HSE06 hybrid DFT gives a substitutional Se dopant complexed with a substitutional Te dopant in diamond cubic Si (charge +1, spin 1/2, about C3v symmetry, nucleus: Se with 3 Si at 2.41 to 2.42 Å, part of the defect, 2.41 Å from the atom with the most spin) (remark: probably depends on the cell's size; sensitive to the k-mesh) a Voronoi spin population of the atom of 0.027 electrons, a net s-electron spin within the atom's projector augmented-wave sphere of 0.026 electrons, a p-orbital spin population in the atom's PAW sphere of -0.007 electrons and a d contribution to the site's PAW-sphere spin magnetisation of 0.003 electrons.
one-shot HSE06 on r²SCAN+rVV10 orbitals and geometries predicts that a free-standing (100) film of 8 cation layers cut from anatase (I41/amd) TiO2 (2×1 cell, with 3 × (O added as a peroxide) on each face per 72 Å² cell) (remark: this method missed its lab check; the k-mesh can miss a band edge) has an average bulk-referenced IP of the two surfaces of 8.35 eV.
HSE06 on r²SCAN+rVV10 geometries predicts that polar orthorhombic (Pca21) ZrO2 with Ce on 6.25% of the cation sites (biaxially strained (+1%) (111) film, single Zr30Ce2O64 SQS, coherent polarization reversal, O-crossing path through Pbcm (cation planes traversed)) has a calculated energy band gap (at the transition state) of 3.92 eV.
LAK ΔSCF on r²SCAN geometries predicts that an In atom (neighbours O at 2.11, 2.13, 2.16, 2.22, 2.33 and 2.39 Å; nearest metal Ga at 2.90 Å; 3.64 Å from the defect) at an O vacancy (charge +2; the missing O was bonded to 1 In, 2 Ga and 1 Zn; nearest metals Zn at 2.2 Å, Ga at 2.3 Å, Ga at 2.4 Å, In at 2.5 Å and Zn at 3.4 Å) in amorphous indium gallium zinc oxide with an atomic ratio of In:Ga:Zn = 3:1:2 (remark: not checked against measurements; a learned potential made the glass; without the cell's charged background, about 0.2 eV higher per unit of positive charge) has an EB(In 3d) − ⟨EB(In 3d, defect-free film)⟩ of 0.17 eV.
r²SCAN-D4/SMD//B3LYP-D4 gives aqueous-phase oxidation of SiF3-H at the Si-H bond by the ClO⁻ anion (1 M etchant, +3 explicit H2O, multi-step oxidation) (remark: this method missed its lab check; no saddle was found, so a constrained structure stands in for it) a ΔG‡(TS1) vs. separated reactants (Si–O formation, 25 °C) of 28.3 kJ mol⁻¹.
DD-r²SCAN predicts that Co incorporated on the Al sublattice in alpha-Al2O3 (R-3c, no. 167) (net spin moment: 0 μB for charge 0, 1 μB for charge -1, metastable defect configuration for charge -1) (remark: a lower electronic state was found; such values missed their lab check) has a Franck–Condon shift dFC in charge state 0, from the geometry of charge state -1 of 1.68 eV, a Huang–Rhys factor S for relaxation in charge state 0 from the geometry of charge state -1 of 23, an energy of the effective phonon mode at charge 0, 1D configuration coordinate for the 0/-1 transition of 67 meV, a Franck–Condon shift dFC in charge state -1, from the geometry of charge state 0 of 1.71 eV, a Huang–Rhys factor S for relaxation in charge state -1 from the geometry of charge state 0 of 25 and an energy of the effective phonon mode at charge -1, 1D configuration coordinate for the 0/-1 transition of 62 meV.
r²SCAN+rVV10 predicts that a C atom (bonded to H, N and C, and to Zr of the surface) of intact adsorbed pyrrole on surface-hydroxylated m-ZrO2(-111) (4.5 OH_br/nm²) (coverage 0.75 × 10¹⁴ cm⁻²) has a bond length d(C-H) of 1.08 Å, a bond length d(C-N) of 1.37 Å, a C-C bond distance of 1.39 Å, an adsorbate–substrate bond distance d(C–Zr) of 2.88 Å and a height along the surface normal, measured from the adsorbate-free slab's topmost heavy atom of 1.2 Å.
r²SCAN with semicore states predicts that an O atom (bonded to 3 In and 1 Zn at 2.00 to 2.27 Å) in amorphous indium gallium zinc oxide with an atomic ratio of In:Ga:Zn = 3:2:1 (quenched, defect-free, sample ID 7) (remark: such values missed their lab check; a learned potential made the glass; the sign means little, as η is near 1) has a C_Q(¹⁷O) of -1.45 MHz.
DFT (PBEsol) gives the band of the rock of CH3 bonded to Si (mixed with the antisymmetric Si-C stretch of CH3 bonded to Si; the 2nd highest in wavenumber of 3 such; 2 modes per cell) at the reacting site after the step O-H* + SiMe3(NMe2) → O-SiMe3* + HNMe2 on α-cristobalite SiO2(101) surface with 4.9 single silanol groups per nm² (lateral cell size 1.6 nm²) (remark: not checked against measurements; the product may have lower forms) a per-cell infrared absorption intensity for light polarized normal to the surface of 1.2 km/mol.
r²SCAN + T-matrix and Boltzmann transport gives Pb on Ga's site in wurtzite GaN (P63mc) (charge -1, no free-carrier scattering, 1e20 defects/cm³, averaged over directions) (remark: this method missed its lab check on dopants that give free carriers; the defect's scattering is probably a little low) a lattice thermal conductivity κL at 300 K for a boundary mean free path of 20 nm of 15.2 W/m-K, a lattice thermal conductivity κL at 300 K for a boundary mean free path of 100 nm of 30.5 W/m-K and a lattice thermal conductivity κL at 300 K for a boundary mean free path of 1000 nm of 47.1 W/m-K.
r²SCAN+rVV10 gives the reaction W(CO)5* → W(CO)4* + CO* (further dissociation; following W(CO)6 → W(CO)5* + CO*; the grafted W is bonded to four Ta of the surface) on pristine Ta(110) surface (1.23 nm² slab cell) (remark: the starting surface has a lower form) a zero-point correction to the activation barrier of -0.04 eV and a change in zero-point energy on reaction of -0.01 eV.
r²SCAN ΔSCF on r²SCAN+rVV10 geometries predicts that a Cl atom (in AlCl2; bonded to Al, and to Hf of the surface) of reacted AlCl3 (split into AlCl2 (on Hf and O) and Cl (on Hf)) on HfO2(001) (monoclinic, clean surface) (coverage 0.95 × 10¹⁴ cm⁻²) (remark: its lab check passed, but had no case like this; the surface is metastable, as it has a lower form; other products may be lower) has a BE(Cl 2p3/2) relative to E_vac of the surface prior to adsorption (single-line experimental calibration) of 204.41 eV.
TASK predicts that an O vacancy plus H close to the interface between monoclinic-phase HfO2(001) and amorphous SiO2 (distance to interface 1 = 2.5 Å, in m-HfO2) (remark: one site in one model; a metastable level in HSE06; includes a wider rearrangement of the stack; the same calculation in HSE06 missed its lab check) has a thermodynamic transition level ε(0/-1) referenced to the valence band maximum of monoclinic HfO2 of 4.21 eV.
optB86b-vdW on r²SCAN geometries predicts that Mo incorporated on the Al sublattice in RhAl (Pm-3m, no. 221) (remark: not checked against measurements) has a defect formation energy of dissolved Mo, chemical potentials fixed by bulk Mo and bulk Al of 3.60 eV.
r²SCAN molecular dynamics gives the recoil ejection of RuCl from the surface of (0001) surface of ruthenium, initially bare, with 7.9 chlorine atoms added per square nanometer (kick along the outward normal to the group fragment of 1 Ru and 1 Cl as a whole with ligands that it shared with its neighbours, which has 9 Ru-Ru, 2 Ru-Cl and 2 Cl-Ru bonds to the surface and whose Ru lies 2.09 Å below the highest atom, 0.76 nm² cell at 0 K, one trajectory after a recoil of 10.08 eV) a ΔE_pot(t = 129.54 fs) of 5.96 eV, a ΔE_pot(t = 154.46 fs) of 6.12 eV, a ΔE_pot(t = 183.98 fs) of 7.13 eV, a ΔE_pot(t = 218.86 fs) of 7.74 eV and a ΔE_pot(t = 263.52 fs) of 7.89 eV.
r²SCAN-D4//ωB97X-D3(BJ) predicts that the protonolysis reaction Sn(OH)Cl3(g) + H2O(g) → Sn(OH)2Cl2(g) + HCl(g) (remark: the same calculation in ωB97M-V missed its lab check on activation energies; the saddle lies below the separated products) has an enthalpy of activation at 298 K (singlet pathway, from separated reactants) of 30.9 kJ mol⁻¹.
ωB97M-V/C-PCM//B3LYP-D4 predicts that the aqueous cleavage of the Si-Si bond of Si(OH)-Si at a corner of a ten-atom cage cut from silicon and capped with H, as on a (111) face (a cluster model of silicon) by HF with H3O⁺ (3 further explicit waters, etchant at 1 mol/L, its parts already together, associative path) (remark: this method missed its lab check) has a free energy of the pre-reaction complex with respect to the isolated reactants at 25 °C of 26.3 kJ mol⁻¹, a G_rel of the Si–F bond-forming, H-transfer transition state TS1 (25 °C, zero at separated reactants) of 89.0 kJ mol⁻¹, a Gibbs free energy change for forming the intermediate adduct from the separated reactants at 25 °C of 82.1 kJ mol⁻¹, a second transition-state free energy at 25 °C for silicon–silicon bond cleavage with 3 hydrogen transfers, referenced to infinitely separated reactants of 126.9 kJ mol⁻¹ and a relative Gibbs energy of the post-reaction complex (25 °C, separated reactants as zero) of -66.4 kJ mol⁻¹.
HSE06 hybrid DFT predicts that interstitial hydrogen near the Si(001)/SiO2 interface (model 2) (1.4 Å deep in the Si from interface 1, bonds to 2 Si at charge +1 vs. 1 Si at charge -1) (remark: one site in one model; includes a wider rearrangement of the stack; this method missed its lab check; includes rebonding) has a vertical trap level ET − EV(Si) for charge 0 → +1 of -0.13 eV, a lattice relaxation energy following the vertical 0 → +1 transition of 0.69 eV and a configuration coordinate displacement ΔQ for the +1/0 transition of 10.6 amu^½ Å.
BEEF-vdW on rescaled rev-vdW-DF2 geometries predicts that atomic Cl on the Si-terminated hexagonal MoSi2(10-11) surface (chlorine in the energetically favored site, area density 1.4 nm⁻²) (remark: the same calculation in rev-vdW-DF2 missed its lab check on pure metals) has a chemisorption energy of Cl relative to HCl(g) − ½ H2(g), negative if exothermic of -1.14 eV.
r2SCAN meta-GGA predicts that B diffusion along the Σ19 (116)[1-10] symmetric tilt grain boundary in bcc Mo (remark: this method missed its lab check) has a segregation energy from the energetically most favorable site in bulk molybdenum (negative if exothermic) of -3.41 eV.
RPBE on rescaled rev-vdW-DF2 geometries gives one Sn atom filling a single Si vacancy 5.4 Å beneath the Sc-terminated (010) facet of ScSi (unit-cell axes c < a < b) (remark: the same calculation in rev-vdW-DF2 missed its lab check on pure metals; run without spin, though it may be magnetic) a substitutional energy of Sn at the Si site (reference states: crystalline α-Sn and Si) of 1.09 eV.
rev-vdW-DF2 gives the reaction AlH(N(CH3)3)* → Al(N(CH3)3)* + H* on Al-terminated D023-ZrAl3(110) (remark: this method puts whole depositions too far uphill) a reaction energy with each species adsorbed separately of 0.05 eV.
HSE06 (relaxed in HSE06) predicts that the O-site Cl dopant in amorphous InGaZnO (In/Ga/Zn = 2/3/1) (threefold O site in the pristine host, with Ga at 1.83 Å and In at 2.01 and 2.33 Å) (remark: a learned potential made the glass; not checked against measurements; one site in one model) has a Fermi level, counted upwards from the conduction band minimum, at which the ion takes two electrons and parts into a neutral O vacancy and a distant ion (charge +1) of -0.39 eV.
HSE06 hybrid DFT gives Ga substituting for As near the interface of Al2O3 with the cation-terminated In0.5Ga0.5As(001) surface (site bound to 2 Ga and 2 In in In0.5Ga0.5As, 7.9 Å from interface 2, where its lower cation-terminated (001) face meets Al2O3) (remark: one site in one model; shallow levels aren't counted) an energetically favoured charge state with EF at the top of the In0.5Ga0.5As valence band of 0.00 e and a thermodynamically stable charge state at EF = E_CBM in In0.5Ga0.5As of -1 e.
a mean-field microkinetic model on r²SCAN+rVV10//rev-vdW-DF2 (worse than guessing on published processes) predicts that the RuAl film grown by thermal ALD from sequential Ru(CO)5 and Al(C2H5)3 exposures, in that order, on Al-terminated RuAl(100) (doses: 10 Pa for 2 s then 100 Pa for 10 s, with 5 s purges) (remark: this model missed its lab check; growth from the precursor alone may be false; the model has no sink for the precursor's carbon, so any that stays limits growth; no growth of RuAl, with solid Al2O3 favoured; that may be false, as this functional puts deposition too far uphill; the co-reactant alone keeps depositing its own metal; not yet steady) has a net Al GPC at 400 °C of 0.31 atoms/nm² and a net Ru GPC at 400 °C of 0.0051 atoms/nm².
r2SCAN meta-GGA gives CuBe (Pm-3m, no. 221) (pure shear stress on the (112) plane in the [-1-11] direction) (remark: the structure may change to another form before the highest stress) a shear force per unit deformed area at 24.5% shear strain of 4.25 GPa, a shear force per unit deformed area at 26.2% shear strain of 4.30 GPa, a shear force per unit deformed area at 28% shear strain of 4.53 GPa, a shear force per unit deformed area at 28.6% shear strain of 4.61 GPa, a shear force per unit deformed area at 29.2% shear strain of 4.63 GPa and a shear force per unit deformed area at 30.3% shear strain of 4.56 GPa.
r2SCAN meta-GGA predicts that a Ga atom (bonded to 4 O; 3.31 Å from the defect) at an O vacancy holding one H (charge +1; as H on metal; the missing O was bonded to 2 Ga and 2 Zn; nearest metals Ga at 1.7 Å, Ga at 2.2 Å, Zn at 2.5 Å, Zn at 2.5 Å and Zn at 2.9 Å) in amorphous Ga-Zn oxide (Ga:Zn = 2:1) (remark: such values missed their lab check; a learned potential made the glass) has a C_Q (e²qQ/h) of ⁷¹Ga of 14.3 MHz and a ηQ of 0.09.
rev-vdW-DF2 gives the reaction N2O* → N2* + O* on Ir(111) precovered with 1.9 (EtCp) per nm² (1.61 nm² cell) (remark: this method missed its lab check on clean surfaces' barriers; no saddle was found on the path; the clean surface's cell may differ in width) a difference in the proposed energy profile's maximum, precovered minus clean surface, with the gas phase as energy zero of -0.32 eV.
r²SCAN-D4/SMD//B3LYP-D4 predicts that the aqueous cleavage of the Si-N bond of Si(NH2)F2-N(SiH3)2 (a cluster model of silicon nitride) by H3PO4 with H3O⁺ (3 further explicit waters, etchant at 1 mol/L, its parts already together, associative path) (remark: this method missed its lab check; probably overstates the barrier, as another protonated group would leave first; ωB97M-V's Si-N barriers are far below those from measured etch rates) has a Gibbs energy of activation at 25 °C taken as the largest increase from the reactants or any preceding minimum of 31.0 kJ mol⁻¹ and a log10 k (Eyring, per bond, k in s⁻¹, 25 °C, 1 M preassociated etchant) of 7.4.
RPBE on r²SCAN geometries predicts that Sc solute in W2C (P-31m, no. 162) (element-rich limits at μi = μi(pure element) or where a vacancy formation energy reaches zero, other compounds neglected) (remark: the same calculation in r2SCAN missed its lab check) has an equilibrium activation energy Q for diffusion via W vacancies in the W-rich limit, measured from its lowest-energy site of 4.44 eV and an equilibrium activation energy Q for diffusion via W vacancies in the C-rich limit, measured from its lowest-energy site of 4.39 eV.
r2SCAN meta-GGA predicts that diffusion of the N self-interstitial along the Σ7 (21-30) twin boundary in WC-type TaN (remark: not checked against measurements) has a defect segregation energy, E_seg, from the TaN bulk to the boundary (negative for attraction) of -5.70 eV.
r2SCAN meta-GGA predicts that Ir diffusion via vacancies in ScAl (Pm-3m, no. 221) (occupying the Sc lattice site, associated with a missing Sc atom) (remark: not checked against measurements; activation energies built on it missed their lab check) has a migration barrier in all three dimensions of 1.39 eV and a highest saddle-point energy for solute jumps, relative to the most stable solute–vacancy pair of 1.39 eV.